Simulation summary

r2SCAN + SOC run on Pb2SICl (P3m1) finished: SOC-induced valence-band spin splitting = 28 meV, spin splitting of the conduction band = 66 meV, CB spin-splitting coefficient α = 0.82 eV Å
r2SCAN + SOC run on Fr3LuO8P2 (No. 164) finished: SOC-induced valence-band spin splitting = 0.00 meV, spin-splitting parameter α of the valence band = 0.00 eV Å, spin splitting of the conduction band = 0.00 meV, CB spin-splitting coefficient α = 0.00 eV Å